Simulation summary

Calculations on Sn substituting for Zn (site 1 of 3) in Ca2Zn4InGa3 in C222 (1 in 12) with GGA-PBEsol yield an electronic density of states near the Fermi level (within about 0.4 eV) of 0.301 states/eV per atom.
With GGA-PBEsol, we obtain for a half-Heusler NiScSb(110) slab in F-43m (8.5 Å film) an E<sub>vac</sub> − E<sub>VBM</sub> of 3.9 eV.
Calculations on selenium substituting for chlorine (4-fold site) in MgH<sub>2</sub>OCl<sub>2</sub> in Pnma (12.5% Se) with HSE yield a theoretical energy gap between occupied and unoccupied states of 0.000 eV.
Calculations on a CoFeBaP<sub>2</sub>(100) slab in I-4m2 (7.4 Å film) with PBEsol+DMFT yield a highest long-lived on-site d-electron moment in the paramagnetic (PM) phase of 1.461 μB, a largest equal-time local magnetic moment of any d shell of 2.079 μB and a quasi-particle mass in units of the bare band mass of 2.698.